surface step N₂H₄* + Br* → NH₂NH* + HBr* on the (111) face of molybdenum
functional: rev-vdW-DF2
breaking N-H bond distance at the TS: 2.13 Å
d_TS(H-Br), forming bond: 1.47 Å
magnitude of the TS imaginary frequency with the slab atoms held fixed: 423 cm^-1
net charge on the adsorbate at the saddle point (Bader partitioning): -0.58 e
change in forward activation energy on including zero-point energy: -0.18 eV

amorphous In-Ga-Zn oxide (In:Ga:Zn = 3:1:1), O atom (bonded to 2 In and 1 Ga; to 2 In and 2 Ga without the defect; 3.50 Å from the defect) at an O vacancy (charge +2; the missing O was bonded to 3 In; nearest metals In at 2.2 Å, In at 2.2 Å, In at 2.7 Å, In at 3.4 Å and In at 3.6 Å)
functional: HSE06 on r2SCAN geometries
remark: such values missed their lab check; a learned potential made the glass; includes a lasting rearrangement of the glass
¹⁷O quadrupolar coupling constant C_Q: 4.99 MHz

hydroxylated monoclinic ZrO₂(001) with 7.5 bridging OH/nm², reaction O-H* + MoO2Cl2 → O-MoO2Cl* + HCl (first ligand exchange), surface cell area 1.07 nm²
functional: RPBE//r2SCAN+rVV10
remark: not checked against measurements
adsorption energy before reaction (negative if bound): -0.22 eV
reaction energy from separated reactants to separated products: 0.07 eV
E_rxn with the gaseous product still adsorbed, relative to the separated reactants: 0.07 eV
desorption energy E_des (gaseous product): 0.00 eV

bare C54-TiSi2(001), intact adsorbed H2S, coverage 0.64 per nm²
functional: r2SCAN on r2SCAN+rVV10 geometries
remark: the thin slab distorts; the surface is metastable, as it has a lower form; at best metastable, as a reacted form is lower
work function of the adsorbate-covered surface: 3.49 eV

OH-covered a-SiO₂ with 4.1 OH nm⁻², reaction O-SiHMe(OEt)* + H2O → O-SiHMe(OH)* + EtOH (co-reactant's ligand exchange; following O-H* + SiHMe(OEt)2 → O-SiHMe(OEt)* + EtOH; the grafted Si is bonded to one O of the surface), surface cell area 1.45 nm²
functional: r2SCAN+rVV10
remark: one patch of a glass that a learned potential made
zero-point energy correction to the activation energy from the adsorbed state: -0.06 eV
zero-point energy correction to the transition-state energy relative to the separated reactants: 0.04 eV
ZPE(adsorbed state before reaction) − ZPE(separated reactants): 0.09 eV
ΔE_ZPE of the overall reaction, from separated reactants to separated products: 0.09 eV

Si in Fd3̄m, cubic, Se substituting for Si at the (111) coherent twin boundary, charge state 0, relative to its bulk site
functional: r2SCAN (VASP)
remark: not checked against measurements
site energy ΔE in a hexagonal (ABA) stacking environment, 1.2 Å from the central plane of the planar defect: 0.026 eV
site energy ΔE in a cubic (ABC) stacking environment, 2.0 Å from the central plane of the planar defect: -0.141 eV
site energy ΔE in a cubic (ABC) stacking environment, 4.3 Å from the central plane of the planar defect: 0.055 eV
site energy ΔE in a cubic (ABC) stacking environment, 5.1 Å from the central plane of the planar defect: 0.027 eV
site energy ΔE in a cubic (ABC) stacking environment, 7.5 Å from the central plane of the planar defect: -0.001 eV

amorphous In-Ga-Zn oxide (In:Ga:Zn = 1:2:1), O atom (bonded to 1 In and 2 Ga; 3.94 Å from the defect) at an O vacancy (charge +2; the missing O was bonded to 1 Ga and 3 Zn; nearest metals Zn at 2.2 Å, Zn at 2.4 Å, Ga at 2.7 Å, Zn at 2.9 Å and In at 3.5 Å)
functional: LAK on r2SCAN geometries
remark: such values missed their lab check; a learned potential made the glass
¹⁷O quadrupolar coupling constant C_Q: 4.06 MHz

product complex that precedes separation into MoCl₄ and SiCl(NH₂)₃ in the vapor-phase MoCl₅ + Si(NH₂)₃ reaction, triplet; second reactant: a molecular model of a K centre, which is a threefold Si with an unpaired electron; surface modeled: silicon nitride
functional: ωB97X-D3(BJ) (ωB97X-V for some structures)
entropy relative to the separated reactants at 298 K and 1 bar: -211.2 J/(mol K)

gaseous PtO(OH), name: hydroxooxoplatinum
functional: B2GP-PLYP-D3(BJ)//ωB97X-D3(BJ)
remark: not checked against measurements; the double hybrid and the other functionals disagree; spin-contaminated
IP_ad: 9.05 eV

P2O5-SiO2 glass with an atomic ratio Si:P of 8:1 (model composition Si₃₂P₄O₇₄), one CO2 molecule
functional: transition-state theory on r2SCAN+rVV10
remark: not checked against measurements; the glass is a bond-switching model; may hold only below about 10^4 Pa; uncertain by an order of magnitude or more; a real film may be far more permeable; in some cells what the saddle joins is unconfirmed, or the barrier is only a lower bound for its path
log10 P (P in mol m⁻¹ s⁻¹ Pa⁻¹, dilute gas, 25 °C, median of 5 cells): -27.7

hydroxylated monoclinic HfO₂(1̄11) surface (2.3 terminal OH/nm², 2.3 bridging OH/nm²), C atom (in C4H10O3P; bonded to 2 H, C and P) of reacted BuPO3H2 (split into C4H10O3P (on Hf) and H (on O)), at a coverage of 0.76/nm²
functional: PBEsol ΔSCF on r2SCAN+rVV10 geometries
remark: not checked against measurements; other products may be lower
core-level C 1s binding-energy shift (relative to C bonded to 2 H, C and P in gaseous BuPO3H2): -0.63 eV

beta-SiC, N interstitial (Nᵢ), energetically preferred configuration in each charge state
functional: DD-r2SCAN
remark: the spin is unsure; not checked against measurements
(0/+) defect level above the top of the valence band: 1.18 eV
d(E_T − E_V)/dp, +1/0 level: 7 meV/GPa
d[E_C − ε(+1/0)]/dP: -8 meV/GPa

gaseous Zn(NiPr2)⁺, triplet, cation of: (diisopropylamido)zinc
functional: ωB97X-D3(BJ)
remark: a ground state's spin is unsure; the ion is at best metastable
interatomic distance d(Zn-N): 2.042 Å

cerium-doped HfO₂, monoclinic P21/c polymorph, 6.25% cation-site doping, film constrained in plane to the (111) net of the polar phase, biaxially strained by +3%, own lowest-energy orientation, alloy modeled by one Hf₃₀Ce₂O₆₄ SQS
functional: DFT-r2SCAN
remark: not checked against measurements
mean static k value at fixed strain: 20.1
static ε^S_33 in the film frame, long axis at ~55° and twofold axis at ~55° to the film normal, normal within the obtuse monoclinic angle: 20.4
⟨ε_∞⟩: 4.80
lowest principal low-frequency permittivity at constant strain, electronic plus ionic: 16.5
ε_2^S (static, ε_1^S ≤ ε_2^S ≤ ε_3^S, principal values): 20.9
maximum principal value of the clamped static dielectric tensor (constant strain): 22.9

transfer of an acetylacetonate ligand from Ru(acac)(CO)₂* to the Ru(101̄5) surface, leaving Ru(CO)₂*, acac: acetylacetonate
functional: harmonic transition-state theory on RPBE//rev-vdW-DF2
remark: the barrier may be far too high, as the path may not begin at the reactant's lowest pose; DFT didn't follow the whole path
log10(k_1/s⁻¹), forward step, T = 200 °C: 6.0
log10(k_1/s⁻¹), forward step, T = 300 °C: 7.3
log10(k_1/s⁻¹), forward step, T = 400 °C: 8.2
log10 k_b (s⁻¹ per site, unit coverages) at 300 °C: 1.6

reaction IrCp(CO)2* → Ir(CO)2* + (Cp)* on Ir(211)
functional: r2SCAN+rVV10//rev-vdW-DF2
remark: the same calculation in rev-vdW-DF2 missed its lab check; a pose with a barely broken bond is lower; the barrier may be too low, as DFT didn't follow the whole path; it probably has a faster way to split; an earlier saddle may be higher; the top lies below the separated reactants or products
forward barrier E_a,fwd, referenced to the adsorbed reactant: -0.05 eV

bare Cu(111), reaction Hf(OtBu)4 → Hf(OtBu)3* + OtBu* (Hf(OtBu)4 = tetrakis(tert-butoxo)hafnium) at a full inhibitor layer of pyridine (bound by pyridine → C5H4N* + ½ H2; 4.7 per nm²), less one molecule per cell,, 1.48 nm² cell, gas at 10 Pa
functional: transition-state theory on optB88-vdW//r2SCAN+rVV10
remark: not checked against measurements; a surface atom is drawn up, over an unknown barrier; from a constrained structure, not a true saddle; the final products' energy is unknown; with estimated vibrations
common logarithm of the net per-site reaction rate in s⁻¹ at 150 °C, competition from other reactions ignored: -31.3
common logarithm of the net per-site reaction rate in s⁻¹ at 250 °C, competition from other reactions ignored: -26.2
common logarithm of the net per-site reaction rate in s⁻¹ at 350 °C, competition from other reactions ignored: -22.6

amorphous In-Ga-O with In:Ga = 1:1, O atom (neighbours Ga at 1.80 Å (which has 4 O), In at 2.14 Å (6 O), In at 2.22 Å (6 O)), quenched, defect-free, sample ID 4
functional: LAK ΔSCF on r2SCAN geometries
remark: not checked against measurements; a learned potential made the glass
O 1s binding energy relative to the average for oxygen in the defect-free film: -0.64 eV

bulk rutile (P42/mnm) TiO2
functional: r2SCAN+rVV10
remark: not checked against measurements
volume per cation: 31.00 Å³

Si substituting for Al at the Σ3 (112)[1-10] symmetric tilt grain boundary in L12 Al3Sc, GB solute coverage = 1.22 atoms nm⁻²
functional: LAK + Landauer transport
remark: the same calculation in r2SCAN missed its lab check on pure metals' clean boundaries; may not be converged
solute contribution to the specific grain boundary resistance: -0.030 fΩ m²
area-normalized resistance: 1.75 fΩ m²
⟨R⟩, average electron reflection probability: 49.5 %
Landauer conductance per unit area: 0.2834 ×10¹⁵ S/m²

wurtzite AlN with Zr on 6.25% of the cation sites and compensating vacancies on 2.08% of the cation sites, (0001) film at -1% biaxial strain, one quasi-random Al44Zr3N48 cell
functional: DFT-r2SCAN
remark: the same calculation in r2SCAN+rVV10 missed its lab check
ε_xx^∞ (x ⊥ c): 4.41
ε_zz^∞ (z ∥ c): 4.64

amorphous Ta₂O₅ film surface with an areal OH density of 4.7/nm², reaction MoCl5 → MoCl4* + Cl* at a full inhibitor layer of butanethiol (bound by BuSH + OH* → C4H9S* + H2O; 3.1 per nm²), in-plane cell area 1.27 nm², pressure of the gas 10 Pa
functional: transition-state theory on HSE06-D3(BJ)//r2SCAN+rVV10
remark: not checked against measurements; an unconfirmed saddle; one patch of a glass that a learned potential made; other bonds change too; the product can fall back, so it assumes a further step that takes 1 s; the slab has a lower form; with estimated vibrations
common logarithm of the net per-site reaction rate in s⁻¹ at 250 °C, competition from other reactions ignored: -0.2
common logarithm of the net per-site reaction rate in s⁻¹ at 400 °C, competition from other reactions ignored: -2.7
common logarithm of the net per-site reaction rate in s⁻¹ at 550 °C, competition from other reactions ignored: -4.6

gaseous Zr(SH)2⁺, cation of: bis(sulfanyl)zirconium
functional: ωB97M-V//ωB97X-D3(BJ)
spin multiplicity of the ground state: 2

CH₂C(CH₂)NH adspecies on the Si termination of NiSi₂(111)
functional: rev-vdW-DF2
remark: this method missed its lab check
ΔE_form with CH₄, NH₃ and H₂ gases as the energy reference: 2.12 eV